First-principles data

1. Si, Ga-Sb pair (Ga_Si–Sb_Si), minimum-energy configuration at every charge state: HSE06 defect relaxation volume for q = 0 14.5 Å³, dE_f/dε for biaxial strain in the (001) plane, tension positive, q = 0 -111 meV/%, strain derivative of the defect formation energy for uniaxial stress along [110] (tensile strain positive), charge state 0, minimum over defect orientations -54 meV/%, strain sensitivity of the defect formation energy under [110] uniaxial tensile stress, signed maximum over orientations (q = 0) -50 meV/%
2. monoclinic Ga2O3, Li-Sn pair (Li_Ga–Sn_Ga), minimum-energy configuration at every charge state: r2SCAN (remark: not checked against measurements) relaxation volume (charge state +1, electron reservoir at the VBM) 8.1 Å³, ΔV_rel (q = +1, EF = EC) 15.3 Å³